Formula & Method & Remark & Hirshfeld atomic charge q(V) in the product [e] & Hirshfeld atomic charge q(Si) in the product [e] \\
\hline
bimolecular gas-phase insertion step SiH$_{2}$ + VOCl$_{3}$ → VO(SiH$_{2}$Cl)Cl$_{2}$ & ωB97X-D3(BJ) & a species has a lower, rearranged form & 0.38 & 0.28 \\